DFT results

crystal & space group & theory & ρ [g/cm³] & mean nearest-neighbour distance [Å] & a [Å] & lattice constant b [Å] & c-axis length [Å] & average distance from the Co site to its first coordination shell [Å] \\
\hline
Mn$_{3}$FeCo$_{4}$ & Pmmm & PBEsol & 8.541 & 2.426 & 2.808 & 3.972 & 7.956 & 2.578 \\